DFT results

AlCu<sub>2</sub>GaO<sub>4</sub> (P-3m1)
functional: DFT-r2SCAN
remark: doubtful
hole mass (harmonic mean over directions): 4.140 m_e

HfNbO4 (C2/m)
functional: LAK
remark: doubtful
hole mass (harmonic mean over directions): 2.103 m_e

ZnSiO3 (C2/m)
functional: PBE+D3(BJ)
remark: doubtful
hole mass (harmonic mean over directions): 2.732 m_e

Hf2ZrSiO8 (R3m), on the lattice of Hf2ZrTiO8
functional: DFT-r2SCAN
hole mass (harmonic mean over directions): 1.465 m_e

HfSe<sub>8</sub>Sn<sub>2</sub>Zr (C2)
functional: DFT-PBEsol
remark: doubtful
hole mass (harmonic mean over directions): 0.632 m_e

PdSeO3, sheet
functional: DFT-PBEsol
hole mass (harmonic mean over directions): 2.226 m_e

YSi2VO8 (I-4m2)
functional: DFT-PBE
remark: doubtful
hole mass (harmonic mean over directions): 2.511 m_e

Y2InGaO6 (P-6m2), +2% biaxial strain in the (0001) plane, other dimensions held
functional: DFT-PBEsol
hole mass (harmonic mean over directions): 1.129 m_e
energy relative to the unstrained cell: 10.77 meV/atom
mean in-plane stress, positive in tension: 6.567 GPa

Al<sub>3</sub>InMg<sub>3</sub>O<sub>12</sub>Sc<sub>2</sub> (Cm), (001)-plane biaxial strain: +1.5%, cell clamped out of plane
functional: DFT-r2SCAN
remark: doubtful
hole mass (harmonic mean over directions): 2.435 m_e

NaLaTi2O6 (P4/mmm)
functional: optB88-vdW
remark: doubtful
hole mass (harmonic mean over directions): 1.287 m_e

ScAgBr4 (P2/m), -1.6% uniaxial strain along [001]
functional: PBE+D3(BJ)
hole mass (harmonic mean over directions): 1.019 m_e
energy relative to the unstrained cell: 0.661 meV/atom
uniaxial stress, positive in tension: -0.431 GPa

S<sub>7</sub>SeZn<sub>8</sub> (P3m1), P = 20 GPa
functional: DFT (LDA)
hole mass (harmonic mean over directions): 0.413 m_e

scheelite-type INaO<sub>4</sub> (I4<sub>1</sub>/a), (001)-plane biaxial strain: +3%, cell clamped out of plane
functional: DFT (LDA)
remark: doubtful
hole mass (harmonic mean over directions): 5.949 m_e

MgCdSn2O6 (R3), +1% biaxial strain in the (0001) plane
functional: DFT-PBEsol
hole mass (harmonic mean over directions): 2.234 m_e
energy relative to the unstrained cell: 2.295 meV/atom
mean in-plane stress, positive in tension: 3.244 GPa

HfSSe, sheet
functional: DFT-PBEsol
hole mass (harmonic mean over directions): 0.192 m_e

CdGeMgO<sub>6</sub>Si (R3), -1.5% equibiaxial strain in (0001)
functional: mBJ
remark: doubtful
hole mass (harmonic mean over directions): 2.093 m_e

gamma-copper(I) iodide
functional: DFT-PBE
hole mass (harmonic mean over directions): 0.427 m_e
shear modulus (Hill average): 14.40 GPa
Young's modulus (Hill average): 38.42 GPa
elastic constant C11: 49.64 GPa
elastic constant C12: 32.86 GPa
lab value: hole mass 1.4 m_e (from emission band temperature shift, exciton-electron collision emission), C11 45.1 GPa (sphalerite), C12 30.7 GPa (sphalerite)

Ge<sub>2</sub>N<sub>2</sub>O (Cmc2<sub>1</sub>), -3.6% equibiaxial strain in (100)
functional: DFT-PBEsol
hole mass (harmonic mean over directions): 2.053 m_e
energy relative to the unstrained cell: 20.33 meV/atom
mean in-plane stress, positive in tension: -6.037 GPa

ZrGeO4 (P-4m2), at 3 GPa
functional: GLLB-SC
remark: doubtful
hole mass (harmonic mean over directions): 2.017 m_e

Ga<sub>4</sub>O<sub>8</sub>Sn (C2/m)
functional: DFT-PBEsol
hole mass (harmonic mean over directions): 2.873 m_e

HfO<sub>6</sub>Pb<sub>2</sub>Ti (R3m)
functional: DFT-r2SCAN
hole mass (harmonic mean over directions): 0.607 m_e

Cd<sub>4</sub>SeTe<sub>3</sub> (P-43m)
functional: DFT-PBEsol
hole mass (harmonic mean over directions): 0.126 m_e

silica (P6<sub>2</sub>22), -1% equibiaxial strain in (10-10)
functional: SCAN
remark: doubtful
hole mass (harmonic mean over directions): 2.430 m_e

Sn3GeO8 (Pmmm), +2.25% shear strain between [001] and [010]
functional: DFT-PBE
hole mass (harmonic mean over directions): 2.154 m_e
energy relative to the unstrained cell: 0.716 meV/atom
shear stress: 0.858 GPa